First-principles data

We ran RPBE on the fcc Rh(111) / 4 atomic planes of W2N (fcc metal with ordered N in half of its octahedral holes)(001) / fcc Rh(111) junction (listed from the bottom up, matched at 15:5:15 surface cells, strained by up to 2%, each crystal's close-packed rows turned from the last one's by 4° then 4°, the two leads aligned) (remark: the same calculation in r2SCAN missed its lab check; an idealized interface; a layer is distorted or partly rebuilt; a lower structure may exist) and found that its adhesion strength as work of adhesion, W$_2$N to overlying Rh is 3.39 J/m².

When the Mo2N (fcc metal with ordered N in half of its octahedral holes)(001) / bcc W(110) junction (listed from the bottom up, matched at 3:8 surface cells, strained by up to 2.7%, each crystal's close-packed rows turned from the last one's by 8°) is calculated with RPBE (remark: the same calculation in r2SCAN missed its lab check; an idealized interface), the W$_{adh}$ for Mo$_2$N (bottom)/W (top) is 3.40 J/m².

When the coincidence interface of NiAl(110) with O-terminated α-quartz SiO2(0001) (matched at 15:8 surface cells, rotated by 30°, SiO2 strained by 2.9% and 0.8%) is calculated with r2SCAN (remark: this method missed its lab check; an idealized interface; a lower structure may exist; the partner has distorted; the bare oxygen-rich face may have a lower form), the work of adhesion is 5.00 J/m² and the W$_{sep}$ (each side retains its interfacial atoms) is 5.68 J/m².

We ran RPBE on the contact between (111)-oriented fcc Al and (110)-oriented CsCl-type IrAl (listed from the bottom up, matched at 13:7 surface cells, strained by up to 1.1%, close-packed rows parallel) (remark: the same calculation in r2SCAN missed its lab check; an idealized interface) and found that its adhesion work of IrAl atop Al is 2.36 J/m².

We ran PBEsol on the coincidence interface of Cu(111) with N-terminated TiN(111) (matched at 4:3 surface cells, rotated by 30°, TiN strained by -2.4% and -2.4%) (remark: the same calculation in r2SCAN missed its lab check; an idealized interface) and found that its work of adhesion is 2.41 J/m².

We ran RPBE on the CsCl-type NiAl(110) / 4 atomic planes of bcc W(110) / CsCl-type NiAl(110) junction (listed from the bottom up, matched at 4:6:4 surface cells, strained by up to 2.9%, each crystal's close-packed rows turned from the last one's by 16° then 16°) (remark: the same calculation in r2SCAN missed its lab check; an idealized interface) and found that its work of adhesion W$_{ad}$ between the W layer and the top NiAl layer is 3.45 J/m².

We ran PBEsol on the fcc Ir(111) / Rh2Si-terminated MnP-type RhSi(101) junction (listed from the bottom up, matched at 12:3 surface cells, strained by up to 1.8%, close-packed rows parallel) (remark: the same calculation in r2SCAN missed its lab check; an idealized interface) and found that its adhesion work of RhSi atop Ir is 3.91 J/m².

We ran r2SCAN on the D023 Al3Zr(114) / 7 atomic planes of Ta-terminated rock-salt TaN(111) / D023 Al3Zr(114) junction (listed from the bottom up, matched at 1:7:1 surface cells, strained by up to 3.5%, each crystal's close-packed rows turned from the last one's by 26° then 26°, the two leads aligned) (remark: this method missed its lab check; an idealized interface) and found that its work of adhesion, TaN and upper Al$_3$Zr is 3.73 J/m².

When the coincidence interface of Ir(111) with O-terminated α-quartz SiO2(0001) (matched at 13:4 surface cells, rotated by 13.9°, SiO2 strained by -0.4% and -0.4%) is calculated with RPBE (remark: the same calculation in r2SCAN missed its lab check; an idealized interface; the partner has distorted; the bare oxygen-rich face may have a lower form), the work of adhesion is 2.58 J/m².

We ran RPBE on the fcc Cu(111) / Ti-terminated C49 TiSi2(010) junction (listed from the bottom up, matched at 16:7 surface cells, strained by up to 0.5%, close-packed rows parallel) (remark: the same calculation in r2SCAN missed its lab check; an idealized interface) and found that its adhesion work of TiSi$_2$ atop Cu is 1.97 J/m².

When the fcc Cu(111) / D513 Ni2Al3(11-20) junction (listed from the bottom up, matched at 12:2 surface cells, strained by up to 2.8%, close-packed rows parallel) is calculated with r2SCAN (remark: this method missed its lab check; an idealized interface), the adhesion work of Ni$_2$Al$_3$ atop Cu is 2.99 J/m².

We ran PBEsol on the bcc W(110) / D023 Al3Zr(114) junction (listed from the bottom up, matched at 16:2 surface cells, strained by up to 1.6%, each crystal's close-packed rows turned from the last one's by 15°) (remark: the same calculation in r2SCAN missed its lab check; an idealized interface) and found that its adhesion work of Al$_3$Zr atop W is 3.94 J/m².

When the Ti-terminated rock-salt TiN(111) / L12 Al3Sc(111) junction (listed from the bottom up, matched at 4:1 surface cells, strained by up to 1.8%, close-packed rows parallel) is calculated with PBEsol (remark: the same calculation in r2SCAN missed its lab check; an idealized interface), the work of adhesion (W$_{adh}$) between the lower TiN slab and the upper Al$_3$Sc slab is 4.05 J/m².

We ran RPBE on the fcc Cu(111) / Lu-terminated C15 Al2Lu(111) junction (listed from the bottom up, matched at 13:3 surface cells, strained by up to 1.7%, each crystal's close-packed rows turned from the last one's by 16°) (remark: the same calculation in r2SCAN missed its lab check; an idealized interface) and found that its adhesion work of Al$_2$Lu atop Cu is 2.20 J/m².

We ran r2SCAN on the coincidence interface of Cu(111) with Si-terminated 3C-SiC(111) (matched at 13:9 surface cells, rotated by 13.9°, SiC strained by -1.4% and -1.4%) (remark: this method missed its lab check; an idealized interface; its electronic or magnetic state is unsure) and found that its work of adhesion is 3.30 J/m².

We ran r2SCAN on the (111)-oriented fcc Au/fcc Rh bimetallic interface (listed from the bottom up, matched at 13:16 surface cells, strained by up to 1.1%, each crystal's close-packed rows turned from the last one's by 14°) (remark: this method missed its lab check; an idealized interface; it has moments that may be an artifact) and found that its work of adhesion between lower gold and upper rhodium is 2.45 J/m².

We ran r2SCAN+rVV10 on the coherent interface of Cu(111) with Ru(0001) (matched at 1:1 surface cells, rotated by 0°, Ru strained by -6.5% and -6.5%) (remark: the same calculation in r2SCAN missed its lab check; an idealized interface; the partner is strained, as a thick film wouldn't be; a lower structure may exist; the partner has distorted) and found that its work of adhesion is 4.30 J/m².

We ran r2SCAN+rVV10 on Ru(0001) under a methylated silica monolayer that faces it with 4 hydroxyl groups per Si8O12 cell (a model of a low-k dielectric) (remark: not checked against measurements; an idealized interface) and found that its work of adhesion is 0.39 J/m².

When the bcc Ta(110)–hcp Ru(0001) contact (listed from the bottom up, matched at 9:11 surface cells, strained by up to 0.1%, each crystal's close-packed rows turned from the last one's by 5°) is calculated with RPBE (remark: the same calculation in r2SCAN missed its lab check; an idealized interface), the work of adhesion between lower tantalum and upper ruthenium is 4.59 J/m².

When the Mo2N (fcc metal with ordered N in half of its octahedral holes)(001) / fcc Ir(111) junction (listed from the bottom up, matched at 6:17 surface cells, strained by up to 1.6%, each crystal's close-packed rows turned from the last one's by 4°) is calculated with RPBE (remark: the same calculation in r2SCAN missed its lab check; an idealized interface; a lower structure may exist), the W$_{adh}$ for Mo$_2$N (bottom)/Ir (top) is 2.94 J/m².

We ran RPBE on the hcp Ru(0001) / Hf-terminated CuAl2-type Hf2Si(110) junction (listed from the bottom up, matched at 4:1 surface cells, strained by up to 2.3%, each crystal's close-packed rows turned from the last one's by 27°) (remark: the same calculation in r2SCAN missed its lab check; an idealized interface) and found that its adhesion work of Hf$_2$Si atop Ru is 3.75 J/m².

We ran r2SCAN on the bcc V(110) / bcc Mo(110) junction (listed from the bottom up, strained by up to 2.8%, close-packed rows parallel) (remark: this method missed its lab check; an idealized interface) and found that its work of adhesion between lower vanadium and upper molybdenum is 5.81 J/m².

We ran PBEsol on the Os/Ir interphase boundary with (0001)_hcp and (111)_fcc contact planes (listed from the bottom up, strained by up to 0.4%, close-packed rows parallel) (remark: the same calculation in r2SCAN missed its lab check; an idealized interface) and found that its work of adhesion between lower osmium and upper iridium is 6.19 J/m².

When the fcc Ir(111) / D513 Ni2Al3(11-20) junction (listed from the bottom up, matched at 11:2 surface cells, strained by up to 2.6%, each crystal's close-packed rows turned from the last one's by 2°) is calculated with PBEsol (remark: the same calculation in r2SCAN missed its lab check; an idealized interface), the adhesion work of Ni$_2$Al$_3$ atop Ir is 4.41 J/m².

We ran PBEsol on the hcp Ru(0001)–hcp Ru(0001) contact with a rock-salt ZrN(001) interlayer 4 atomic layers thick (listed from the bottom up, matched at 5:3:5 surface cells, strained by up to 1.4%, each crystal's close-packed rows turned from the last one's by 14° then 14°) (remark: the same calculation in r2SCAN missed its lab check; an idealized interface) and found that its adhesion strength as work of adhesion, ZrN to overlying Ru is 2.44 J/m².

When the W2N (fcc metal with ordered N in half of its octahedral holes)(001) / fcc Cu(111) junction (listed from the bottom up, matched at 3:10 surface cells, strained by up to 1.1%, each crystal's close-packed rows turned from the last one's by 14°) is calculated with RPBE (remark: the same calculation in r2SCAN missed its lab check; an idealized interface), the W$_{adh}$ for W$_2$N (bottom)/Cu (top) is 2.14 J/m².

We ran r2SCAN+rVV10 on the L12 Al3Sc(111) / one sheet of graphene / L12 Al3Sc(111) junction (listed from the bottom up, matched at 3:16:3 surface cells, strained by up to 0.9%, each crystal's close-packed rows turned from the last one's by 30° then 30°, the two leads aligned, taking the sheet's zigzag rows) (remark: the same calculation in r2SCAN missed its lab check; an idealized interface) and found that its work of adhesion (between the graphene and the upper Al3Sc) is 0.34 J/m².

When the bcc Mo(110)/fcc Ir(111) interface (listed from the bottom up, matched at 11:12 surface cells, strained by up to 1.8%, each crystal's close-packed rows turned from the last one's by 13°) is calculated with r2SCAN (remark: this method missed its lab check; an idealized interface), the work of adhesion between lower molybdenum and upper iridium is 5.17 J/m².

When the coincidence interface of NiAl(110) with Al-terminated α-Al2O3(0001) (matched at 8:5 surface cells, rotated by 0°, Al2O3 strained by -1.8% and -3.7%) is calculated with RPBE (remark: the same calculation in r2SCAN missed its lab check; an idealized interface; the partner is strained, as a thick film wouldn't be; a lower structure may exist; the conductor's atoms have changed the termination), the work of adhesion is 1.35 J/m².

We ran RPBE on the fcc Cu(111) / CsCl-type RuAl(110) junction (listed from the bottom up, matched at 18:8 surface cells, strained by up to 1.3%, close-packed rows parallel) (remark: the same calculation in r2SCAN missed its lab check; an idealized interface) and found that its adhesion work of RuAl atop Cu is 2.43 J/m².

When Rh(111) under a methylated silica monolayer that faces it with 2 methyl groups and 2 hydroxyl groups per Si8O12 cell (a model of a low-k dielectric) is calculated with rev-vdW-DF2 (remark: not checked against measurements; an idealized interface), the work of adhesion is 0.217 J/m².

We ran r2SCAN on the fcc Cu(111) / AlAu2-terminated P21/m AuAl(101) junction (listed from the bottom up, matched at 11:2 surface cells, strained by up to 2.1%, each crystal's close-packed rows turned from the last one's by 7°) (remark: this method missed its lab check; an idealized interface) and found that its adhesion work of AuAl atop Cu is 2.33 J/m².